Computed values

formula	symmetry	system	functional	remark	result
Pd at the Cu Σ11 (332) symmetric tilt GB with [1$\bar{1}$0] tilt axis (fcc)	-	areal solute density 1/1.20 nm⁻²	DFT (PBEsol)	only its sign in r2SCAN was checked against measurements	Δ(2γ_int) per solute atom in the Rice-Wang model, solute in the as-cleaved position (negative = embrittling) 0.15 eV
Ru(0001)-(2×2) with 0.25 ML of O in hcp sites	-	surface Ru atom (bonded to O and 9 Ru, and to C of the adsorbate; 1.1 Å below the adsorbate-free surface's top heavy atom; one of 2 alike) beside intact adsorbed CF2, at a coverage of 0.99/nm²	r²SCAN ΔSCF on r²SCAN+rVV10 geometries	its lab check passed, but had no case like this; at best metastable, as a reacted form is lower	Ru 3d5/2 binding energy (referenced to the Fermi level, calibrated to one measured line) 280.08 eV; Ru 3d5/2 chemical shift referenced to the substrate's own Ru 3d5/2 line 0.08 eV; initial-state contribution to the Ru 3d5/2 core-level shift relative to the substrate peak 0.05 eV; ΔBE_final(Ru 3d5/2) vs. substrate peak 0.03 eV
4H-SiC	-	$\mathrm{C_{i}}$–$\mathrm{Mg_{Si}}$ pair, 4H polytype, charge +1, Cs symmetry, atom: the defect's C, with 3 C and 1 Mg as neighbours	r2SCAN meta-GGA	-	highest single-atom vibrational wavenumber with all other atoms frozen 857 cm^-1; second-highest vibrational wavenumber from the single-atom partial Hessian (all other atoms frozen) 647 cm^-1; single-atom vibrational frequency in the softest direction with all other atoms frozen 548 cm^-1
NiAl(110) (clean surface)	-	C atom (bonded to 3 H and C) of intact adsorbed EtNH2, at a coverage of 1.08/nm²	r²SCAN ΔSCF on r²SCAN+rVV10 geometries	not checked against measurements; the hole is probably overscreened in this small cell; a charge-transfer final state, so the main line may lie higher	core-level C 1s binding-energy shift (relative to C bonded to 3 H and C in gaseous EtNH2, after adding the adsorbate-free surface's work function) 0.49 eV; final-state (screening) part of the C 1s shift (relative to C bonded to 3 H and C in gaseous EtNH2, after adding the adsorbate-free surface's work function) -1.25 eV
O vacancy close to the interface of polar 4H-SiC surfaces with nitrided SiO$_2$	-	2.3 Å into the amorphous SiO2 from interface 1, the Si face, (0001), of 4H-SiC against nitrided SiO2, total charge +1, reaction: Si-H-Si → Si-Si + H on a nearby anion	r²SCAN + harmonic transition-state theory	one path at one site in one model; a higher saddle may be missing; only H's modes are counted; no tunnelling; not checked against measurements	hydrogen/deuterium rate ratio of the forward reaction at 125 °C 1.8; hydrogen/deuterium rate ratio of the forward reaction at 400 °C 1.6
wurtzite GaN	-	$\mathrm{Mg_{Ga}}$–$\mathrm{Al_{Ga}}$ pair, q = -1	r2SCAN meta-GGA	such values missed their lab check	N 1s XPS binding energy shift from the pristine host (initial-state approximation, one atom 1.1 Å away from the defect center) -1.38 eV; initial-state N 1s core-level shift (CLS) in binding energy vs. pristine bulk, mean over 2 atoms 2.5 Å from the defect centre -0.54 eV; initial-state N 1s core-level shift (CLS) in binding energy vs. pristine bulk, mean over 2 atoms 2.6 Å from the defect centre -1.14 eV; N 1s XPS binding energy shift from the pristine host (initial-state approximation, one atom 3.3 Å away from the defect center) -0.53 eV; N 1s XPS binding energy shift from the pristine host (initial-state approximation, one atom 3.5 Å away from the defect center) -1.12 eV
Si on the Ti sublattice at the Σ5 symmetric tilt grain boundary with (310) boundary plane and [001] tilt axis in rock-salt TiN	-	solute at the Ti site with the most free volume, 1 atom per 0.57 nm²	r2SCAN meta-GGA	not checked against measurements	bulk-to-segregation-site energy difference for the solute, substitutional in bulk TiN as reference (negative = exothermic segregation) -0.19 eV
perovskite BaTiO3 with 4 Ca for Ba and 4 Hf for Ti in 8 formula units	-	one quasi-random cell, stress-free, space group P1	DD-PBE0 on r²SCAN+rVV10 geometries	not checked against measurements	calculated band-gap energy 4.4 eV
alpha-GeSe	Pnma, No. 62	Ge-site vanadium	r²SCAN+rVV10	-	shortest V–Se bond length, q = 0 2.59 Å; V displacement from the ideal lattice site, charge state 0 0.80 Å; shortest V–Se bond length, q = -2 2.55 Å; V displacement from the ideal lattice site, charge state -2 0.93 Å
amorphous In-Ga-Zn oxide (In:Ga:Zn = 5:1:3)	-	Ga atom (bonded to 4 O; 3.00 Å from the defect) at an O vacancy holding one H (charge -1; as H on metal; the missing O was bonded to 4 In; nearest metals In at 1.7 Å, In at 1.8 Å, In at 2.2 Å, In at 2.4 Å and Zn at 3.2 Å)	LAK on r²SCAN geometries	such values missed their lab check; a learned potential made the glass; it may ionize in a larger cell; metals trap two of the electrons, and in HSE06 such forms are almost never as stable as charge +1; the sign means little, as η is near 1	nuclear quadrupole coupling constant C_Q of ⁷¹Ga -11.1 MHz
CaF$_2$	Fm$\bar{3}$m, No. 225	$\mathrm{V_{F}}$–$\mathrm{V_{F}}$ pair, q = 0	r2SCAN meta-GGA	leaves out electrons in basins with no nucleus	Ca Bader charge (mean of 2 atoms, 2.0 Å from defect centre) 1.45 e; F Bader charge (mean of 7 atoms, 3.0 Å from defect centre) -0.87 e; Bader atomic charge at a single F site (distance to defect centre: 3.1 Å) -0.87 e; Ca Bader charge (mean of 4 atoms, 3.3 Å from defect centre) 1.64 e; F Bader charge (mean of 2 atoms, 4.0 Å from defect centre) -0.87 e; F Bader charge (mean of 4 atoms, 4.1 Å from defect centre) -0.85 e
Ar at the Σ5 (001) twist GB in bcc Mo	-	solute at the Mo site with the most free volume, 1 atom per 0.99 nm²	r2SCAN meta-GGA	this method missed its lab check	dopant or impurity segregation energy, bulk Mo substitutional site as zero (negative if trapped) -1.66 eV
IrO2	P42/mnm	Sn migration by the vacancy mechanism, on Ir's site, paired with a vacancy of Ir	r2SCAN meta-GGA	a structure wasn't relaxed in its final electronic state	net Bader charge of the Sn atom in the transition state 2.60 e; Sn magnetic moment at the saddle point 0 Bohr magnetons; saddle-point relaxation volume 8.5 Å3; closest Sn-O contact in the saddle-point configuration 2.01 Å
(010)-oriented monoclinic HfO$_2$ between (110)-oriented molybdenum electrodes with an additional 5.6 oxygen atoms per square nanometre	-	interstitial O (3.8 Å into the monoclinic HfO2(010) from the electrode's outer plane; nearest its centre are O at 0.0 Å, Hf at 2.1 Å and Hf at 2.1 Å) in a stack	PBEsol on r²SCAN geometries	atoms' shifts narrowly missed their lab check; one small model of the interface; includes a wider rearrangement of the stack; atoms move off their sites	initial-state O 1s binding energy shift due to the defect, for a single atom 2.8 Å from the defect centre -0.05 eV; initial-state ΔBE(O 1s) due to the defect (single atom, lower ΔBE of 2 site types 2.9 Å from defect center) -0.12 eV; initial-state O 1s BE shift due to the defect for the atom with the higher of 2 distinct values 2.9 Å from its center -0.04 eV; initial-state ΔBE(O 1s) due to the defect (single atom, lower ΔBE of 2 site types 3.0 Å from defect center) 0.15 eV; initial-state O 1s BE shift due to the defect for the atom with the higher of 2 distinct values 3.0 Å from its center 0.42 eV; initial-state O 1s binding energy shift due to the defect, for a single atom 3.3 Å from the defect centre -0.03 eV
amorphous In-Zn oxide (In:Zn = 5:1)	-	In atom (with a share of the trapped electrons; neighbours O at 2.07, 2.15, 2.23 and 2.28 Å; nearest metal In at 2.83 Å; 3.31 Å from the defect) at interstitial H (charge -1; as a hydroxyl; nearest metals In at 2.6 Å, In at 3.0 Å, In at 3.0 Å, In at 3.3 Å and In at 3.3 Å)	LAK ΔSCF on r²SCAN geometries	not checked against measurements; a learned potential made the glass; the structure isn't a minimum in HSE06; it may ionize in a larger cell; metals trap two of the electrons, and in HSE06 such forms are almost never as stable as charge +1; includes a lasting rearrangement of the glass; without the cell's charged background, about 0.2 eV higher per unit of positive charge	In 3d BE shift vs. mean In BE of the defect-free film -0.29 eV
SiI$_3$CH$_3$–TiSi$_2$(131) adsorption system (Strukturbericht C54 substrate, Si/Ti termination, Miller indices in the a < b < c setting)	-	-	detailed balance with unit sticking on r²SCAN+rVV10//rev-vdW-DF2	the same calculation in rev-vdW-DF2 missed its lab check on binding energies; an adsorbate has partly split; some starts fell apart, so it may be short-lived	base-10 logarithm of the desorption rate constant in s⁻¹ at 200 °C -10.7; base-10 logarithm of the desorption rate constant in s⁻¹ at 300 °C -6.0; base-10 logarithm of the desorption rate constant in s⁻¹ at 400 °C -2.7